Computed values

BeCl2·4H2O (space group #14) / r2SCAN+rVV10 / EFG tensor eigenvalue V_zz for Be: 0.079 ×10²¹ V/m² / electric field gradient asymmetry η at the beryllium nucleus: 0.45 / magnitude of C_Q(Be): 0.101 MHz / highest-frequency Be NQR line: 0.052 MHz
C4H4F3LiO6S (space group #14) / r2SCAN+rVV10 / EFG tensor eigenvalue V_zz for Li: -0.075 ×10²¹ V/m² / electric field gradient asymmetry η at the lithium nucleus: 0.43 / magnitude of C_Q(Li): 0.072 MHz / highest-frequency Li NQR line: 0.037 MHz / EFG tensor eigenvalue V_zz for S: 0.84 ×10²¹ V/m² / electric field gradient asymmetry η at the sulfur nucleus: 0.25
InNb6Te3Se5 (space group #174) / DFT (r2SCAN) / EFG tensor eigenvalue V_zz for In: -3.71 ×10²¹ V/m² / electric field gradient asymmetry η at the indium nucleus: 0.00 / magnitude of C_Q(In): 69.2 MHz / highest-frequency In NQR line: 11.5 MHz / EFG tensor eigenvalue V_zz for Te: 4.98 ×10²¹ V/m² / electric field gradient asymmetry η at the tellurium nucleus: 0.41
Zr2VPd4As4 (space group #6) / DFT (r2SCAN) / EFG tensor eigenvalue V_zz for V: -0.88 ×10²¹ V/m² / electric field gradient asymmetry η at the vanadium nucleus: 0.53 / magnitude of C_Q(V): 1.11 MHz / highest-frequency V NQR line: 0.231 MHz
C7H5AlCl2O2 (space group P-1) / r2SCAN+rVV10 / EFG tensor eigenvalue V_zz for Al: 1.43 ×10²¹ V/m² / electric field gradient asymmetry η at the aluminum nucleus: 0.43 / magnitude of C_Q(Al): 5.06 MHz / highest-frequency Al NQR line: 1.47 MHz
NiIrSi2 (space group #25) / DFT (r2SCAN) / EFG tensor eigenvalue V_zz for Ni: 2.42 ×10²¹ V/m² / electric field gradient asymmetry η at the nickel nucleus: 0.93 / magnitude of C_Q(Ni): 9.49 MHz / highest-frequency Ni NQR line: 5.39 MHz
Ca3Au3In (space group C2/m) / DFT (r2SCAN) / EFG tensor eigenvalue V_zz for In: -9.10 ×10²¹ V/m² / electric field gradient asymmetry η at the indium nucleus: 0.97 / magnitude of C_Q(In): 170 MHz / highest-frequency In NQR line: 26.0 MHz
Y2CSe (space group #194) / DFT (r2SCAN) / EFG tensor eigenvalue V_zz for Y: 0.61 ×10²¹ V/m² / electric field gradient asymmetry η at the yttrium nucleus: 0.00 / EFG tensor eigenvalue V_zz for C: 0.35 ×10²¹ V/m² / electric field gradient asymmetry η at the carbon nucleus: 0.00 / EFG tensor eigenvalue V_zz for Se: 5.11 ×10²¹ V/m² / electric field gradient asymmetry η at the selenium nucleus: 0.00